Computed values

Formula	Symmetry	Case	Functional	Theoretical maximum gap around the Fermi energy [eV]	Theoretical HOMO-LUMO gap [eV]	lab value
LiBiO3 (lithium bismuthate)	R-3c, No. 167	N replacing O, doped with 16.7% nitrogen	RPBE	1.782	0.386	undoped LiBiO3 (Pccn): optical gap = 1.7 eV (diffuse reflectance)